DFT-HSE06 predicts that C1 In2 O1 [P3m1] has a calculated band gap of 0.00 eV.